We ran HSE06 on Bi2MgO6Ti [R3, no. 146] and found that its calculated band gap is 4.16 eV.
When P4PdPt [P21/c, no. 14] is calculated with r2SCAN+rVV10, the energy of formation is -0.62 eV/atom.
When C12H14BN [P1, no. 1] is calculated with the Bethe-Salpeter equation (on r2SCAN's bands), the binding energy of the lowest singlet exciton by the Bethe-Salpeter equation is 0.980 eV, the height of the first bright exciton above the lowest singlet is 0.000 meV, the separation of the lowest singlet from the first that isn't dark is 0.000 meV, the total oscillator strength of the first bright exciton is 0.59 per nm³, the best-polarised oscillator strength of the first bright exciton is 1.8 per nm³ and the height of the lowest singlet exciton above the lowest triplet is 1356.2 meV.
When BeGeHf [P-6m2, no. 187] is calculated with PBEsol, the volume is 14.4 Å³/atom.
We ran r2SCAN+U on BiFeO3(021) [Cc, no. 9] and found that its surface energy is 0.82 J/m2.
We ran r2SCAN+rVV10 on MgCdZnAs2 [P3m1] and found that its energy of formation is -0.37 eV/atom.
We ran r2SCAN on GaIn2Li3Te6 [I-42d, no. 122] and found that its density is 4.66 g/cm³, its energy above competing phases is 2 meV/atom and its cohesive energy is 2.93 eV/atom.
We ran r2SCAN on Cu2Hf2Nb3 [I4/mmm, no. 139] and found that its shear modulus is 40 GPa and its Young's modulus is 111 GPa.
When BeZnP4 [P212121] is calculated with r2SCANh, of the electrons alone, at long wavelengths, the birefringence is 0.123 and the refractive index is 2.875.
When Ga3In4N7 [P31, no. 144] is calculated with HSE06, the calculated least direct gap is 1.32 eV.
When CaPo [P63/mmc] (temperature: 300) is calculated with r2SCAN+rVV10, the lattice thermal conductivity in its best direction at 300 K by the Boltzmann equation in r2SCAN is 4.19 W/(m K), the mean lattice thermal conductivity with one isotope of each element at 300 K by the Boltzmann equation in r2SCAN is 4.10 W/(m K), the share of the heat-carrying phonons' scattering that is by four-phonon collisions at 300 K by the Boltzmann equation in r2SCAN is 13.3 %, the free path beyond which half of the heat is carried at 300 K by the Boltzmann equation in r2SCAN is 44.8 nm, the lattice thermal conductivity along a at 300 K by the Boltzmann equation in r2SCAN is 4.04 W/(m K) and the lattice thermal conductivity along b at 300 K by the Boltzmann equation in r2SCAN is 4.04 W/(m K).
When CrB4O6N [F-43m] is calculated with r2SCAN+U, the Debye mean of the sound speeds is 7.92 km/s, the highest sound speed in any direction is 12.11 km/s, the lowest sound speed in any direction is 7.06 km/s, the acoustic impedance of a polycrystal is 43.3 MRayl and the least lattice thermal conductivity at 300 K by Cahill's model is 1.86 W/(m K).
When Mg5YZr4 [Cmmm, no. 65] (spin-orbit: if heavy) is calculated with isotropic Eliashberg theory in r2SCAN, the superconducting temperature by isotropic Eliashberg theory is 1.7 K.
We ran Boltzmann equation in the hybrid HSE06 on MoO5S [P4/n, no. 85] (temperature: 300) and found that its mean width of the phonons, as a share of their frequency, in HSE06 at 300 K is 1.3 % and its share of the lattice thermal conductivity that is tunnelling between modes at 300 K by the Boltzmann equation in HSE06 is 2.63 %.
We ran HSE06 on Bi2CCa6 [Fm-3m, no. 225] and found that its calculated band gap is 0.75 eV.
We ran HSE06 on BaMgO6Pd2 [P-31m, no. 162] and found that its calculated least direct gap is 3.66 eV.
We ran r2SCAN+rVV10 on DyO4Sr3 [C2/m, no. 12] (remark: 4f levels left out) and found that its calculated band gap is 0.00 eV.
When O2Si [P6122, no. 178] is calculated with r2SCAN, the calculated band gap is 6.28 eV. Measurements on O2Si (α-quartz, P3121) find a band gap of 8.9 eV.
When Bi3Pb [C2/m, no. 12] is calculated with r2SCAN+rVV10, the plasma frequency along a is 2.15 eV, the plasma frequency along b is 2.39 eV, the plasma frequency along c is 1.99 eV and the highest plasma frequency of any direction is 2.39 eV.
When MoV [Fd-3m, no. 227] is calculated with r2SCAN, the bulk modulus is 235 GPa.
When Nb4O9Sr3 [C2/m, no. 12] is calculated with PBEsol, the energy of formation is -2.72 eV/atom.
We ran r2SCAN+rVV10 on NaCdBSe3 [Cc] and found that its volume is 23.6 Å³/atom.
We ran HSE06 on Hf2TiO3 [P-62m] and found that its density is 10.63 g/cm³ and its energy above competing phases is 162 meV/atom.
We ran r2SCAN+rVV10 on dimorphite (As4S3) and found that its energy of formation is -0.12 eV/atom.